Simulation summary

harmonic transition-state theory on RPBE//rev-vdW-DF2 predicts that CoH(PF3)4(a) → Co(PF3)4(a) + H(a) on Si-terminated CoSi2(111) predosed to a coverage of 5.4 Cl atoms/nm² (1.49 nm² cell) (remark: only an estimate, as no saddle converged; may be too fast, as any rise to the separated fragments isn't counted) has a log10 of the reaction probability per collision from the gas (300 °C, if the layer doesn't block it) of -17.1.
transition-state theory on PBEsol gives a single Ti adatom at a close-packed step on vicinal Ta(110) (remark: the same calculation in r2SCAN+rVV10 missed its lab check on barriers; functionals disagree on its spin) a rate per path of hopping along the step's foot (25 °C) of 5.3e+06 s⁻¹, a rate per path of hopping along the step's foot (100 °C) of 7.7e+07 s⁻¹, a rate per path of hopping along the step's foot (250 °C) of 1.6e+09 s⁻¹ and a rate per path of hopping along the step's foot (400 °C) of 8.6e+09 s⁻¹.
RPBE predicts that C on S's site next to Cl on S's site in 2H-MoS2 (space group P63/mmc) (2H polytype, at the measured lattice, charge 0, C3v symmetry) has a mean distance from C to 3 Mo neighbours (for the defect's C) of 2.022 Å.
PBEsol ΔSCF on r2SCAN+rVV10 geometries predicts that a Cl atom (bonded to Si of the surface) of reacted HCl (split into Cl (on Si) and H (on C)) on clean 4H-SiC (11-20) (coverage 0.93 per nm²) (remark: not checked against measurements; other products may be lower) has a core-level Cl 2p3/2 binding-energy shift (relative to Cl bonded to H in gaseous HCl) of -3.28 eV.
r2SCAN meta-GGA gives a complex of interstitial H and a Be substitutional on B in zinc-blende BAs (charge 0, Cs symmetry, local vibrational mode: the 4th highest of 5, a bend or wag of H across its bonds to Be and As, in a phonon gap) (remark: its lab check passed, but had no case like this) an isotope shift of the harmonic wavenumber (D in place of the defect's H) of -132.6 cm-1 and a harmonic H/D wavenumber ratio (D in place of the defect's H) of 1.362.
rev-vdW-DF2 gives one tin atom incorporated substitutionally on the silicon sublattice of TiSi2 (C54 phase) 4.6 Å below the Si/Ti-terminated (131) surface (axes a < b < c) a height of Sn above the clean surface's top atoms of -4.53 Å, a displacement of Sn from the lattice site of 0.05 Å, a distance from Sn to the nearest Ti of 2.64 Å, a distance from Sn to the nearest Si of 2.68 Å, a Bader charge of Sn of -0.27 e and a largest displacement of a host atom of 0.20 Å.
ωB97M-V/SMD//B3LYP-D4 predicts that the second intermediate in the aqueous cleavage of the Si-As bond of SiF3-AsH2 (a cluster model of arsenic-doped silicon) by F⁻ (3 further explicit waters, etchant at 1 mol/L, associative path; at this point: adduct) has a Si-As Wiberg bond order (bond to the leaving group) of 0.75, an intrinsic atomic orbital charge on the central Si of 1.76 e, an intrinsic atomic orbital charge on the leaving As of -0.27 e and a Si-O Wiberg bond order (new bond) of 0.36.
PBE0-D3(BJ)//ωB97X-D3(BJ) predicts that the pre-reaction complex of the gas-phase ligand exchange WOF4 + SiH(CH3)3 → WH(O)F3 + SiF(CH3)3 (singlet) (remark: not checked against measurements) has an enthalpy at 298 K relative to the separated reactants of -38.4 kJ/mol.